Calculated properties

* anion dissociation (BrCN⁻ → CN + Br⁻, gas phase), parent molecule: cyanogen bromide: ωB97M-V//ωB97X-D3(BJ) (remark: not checked against measurements) ΔE_diss(0 K) 2.09 eV
* amorphous-phase InGaZnO₄, O atom (bonded to 1 In, 1 Ga and 1 Zn; 1.73 Å from the defect) at interstitial H (charge +1; as a hydroxyl; nearest metals Ga at 2.3 Å, In at 2.6 Å, Ga at 2.6 Å, Zn at 2.7 Å and Ga at 2.9 Å): HSE06 on r2SCAN geometries (remark: such values missed their lab check; a learned potential made the glass; the sign means little, as η is near 1) C_Q(¹⁷O) 4.16 MHz
* hydroxylated (1̄11) face of monoclinic-phase HfO₂ bearing 2.3 terminal and 2.3 bridging OH groups per square nanometer, surface Hf atom (bonded to 6 O and H; 1.7 Å below the adsorbate-free surface's top heavy atom) beside reacted Ta(NMe2)5 (turned into C10H31N5Ta (with H from the slab, on Hf and O)), areal coverage of 0.76 per square nanometer: HSE06 ΔSCF on r2SCAN+rVV10 geometries (remark: its lab check passed, but had no case like this; its calibration, in a metal, may not carry over; other products may be lower; less sure, as electrons probably drifted into a level that the hole pulls down; less sure for a transition metal in a compound) hafnium 4f7/2 ionisation energy referred to the adsorbate-free surface's vacuum level after calibration against a single measured line 21.56 eV
* model SiOCH: methylated a-SiO₂, 2.8 Si-CH₃ nm⁻², 1.4 OH nm⁻², reaction Mo(CO)6 → Mo(CO)5* + CO, 1.45 nm² surface unit cell, gas-phase pressure of 10 Pa: transition-state theory on r2SCAN+rVV10 (remark: this method missed its lab check on sticking probabilities; one patch of a glass that a learned potential made; the slab may have a lower form) log10 of the net rate per site in s⁻¹ at 150 °C, ignoring competing reactions -9.5, log10 of the net rate per site in s⁻¹ at 250 °C, ignoring competing reactions -7.6, log10 of the net rate per site in s⁻¹ at 350 °C, ignoring competing reactions -6.2, log10 of the net rate per site in s⁻¹ at 450 °C, ignoring competing reactions -5.2
* AlCl₃ adsorbed on the Al/Ir-terminated IrAl(110) surface: r2SCAN+rVV10//rev-vdW-DF2 (remark: the same calculation in rev-vdW-DF2 missed its lab check) adsorption energy E_ads (negative = bound) -2.29 eV, formation energy (reference species: Al(s), HCl(g), H₂(g)) -5.41 eV
* AuAl in P2₁/m, off-center substitutional Cl at the Au site, Au 2e site, nearest neighbor Al at 2.61 Å, β = 92°: DFT (r2SCAN) point-defect relaxation volume from a 240-site supercell calculation 7.4 Å3, separation between the defect atom and its nearest Al neighbour 2.30 angstrom, off-centre displacement of the Cl defect atom from its site 0.99 angstrom, Bader charge of the Cl defect atom -1.05 e
* the reaction CH3C(C)CH3* → CH3C(C)CH2* + H* on Ru(10-15): RPBE//rev-vdW-DF2 ETS − EIS, with the adsorbed reactant as initial state 0.06 eV
* Pt(111)/wz-Al₀.₆₇Sc₀.₃₃N(0001)/Pt(111) heterostructure under short-circuit conditions, 6 cation layers thick, ordered alloy with minority cations in zigzag chains, fcc Pt strained to match the film, abrupt interfaces, single domain: PBEsol on r2SCAN+rVV10 geometries (remark: the same calculation in HSE06 missed its lab check; the film is so thin that its interfaces distort its middle) n-type SBH (polarization away from the interface) 1.66 eV, φBn at the interface where P points from the film into the electrode 1.86 eV, Φp (P pointing away from the interface) 1.20 eV, p-type Schottky barrier with polarisation pointing towards the interface 1.00 eV